1. Sr4SiGeO8 (space group Cmmm): DFT (r2SCAN) ΔH_mix relative to Sr2SiO4 (I4/mmm) and Sr2GeO4 (I4/mmm) -1.411 meV atom⁻¹